Simulation summary

a-SiOₓ (x = 1.5, Si44O66 model), one triplet O2 molecule, at one cell's bottleneck, in a ring of 7 Si and 5 O atoms, centred 2.14 Å from the nearest atom of the undisturbed glass, closest contact O to O 2.55 Å, at the transition state; r2SCAN+rVV10 (remark: the glass is a bond-switching model; the search can miss sites where the gas takes an electron or reacts); molecular Bader charge: -0.05 e; integrated spin density on the molecule divided by the free-molecule value: 0.98; molecular bond length: 1.227 Å; Δr_max of the host atoms: 0.38 Å; strain energy of the glass network: 0.27 eV
non-crystalline Y2O3, one N2 molecule, at one cell's bottleneck, in a ring of 4 Y and 4 O atoms, centred 1.4 Å from the nearest atom of the undisturbed glass, closest contact N to O 2.30 Å, at the transition state; r2SCAN+rVV10 (remark: a learned potential made the glass; bonds of the glass change; one of the path's saddles is unconfirmed, so the barrier may be too low; a lower path may be missing); molecular Bader charge: -0.25 e; molecular bond length: 1.131 Å; Δr_max of the host atoms: 1.10 Å; strain energy of the glass network: 1.86 eV
amorphous GeSe2, one NH3 molecule, at one cell's lowest site, centred 1.65 Å from the nearest atom of the undisturbed glass, closest contact N to Ge 2.00 Å, at rest; r2SCAN+rVV10 (remark: a learned potential made the glass; bonds of the glass change); molecular Bader charge: 0.10 e; maximum bond length in the molecule: 1.042 Å; Δr_max of the host atoms: 1.65 Å; strain energy of the glass network: 1.49 eV
non-crystalline GeO2, one NH3 molecule, static geometry at the minimum-energy site of one simulation cell, centre 2.54 Å from the closest atom of the guest-free glass, closest contact H···O = 1.79 Å; r2SCAN+rVV10 (remark: a learned potential made the glass); molecular Bader charge: 0.19 e; maximum bond length in the molecule: 1.030 Å; Δr_max of the host atoms: 0.50 Å; strain energy of the glass network: 0.92 eV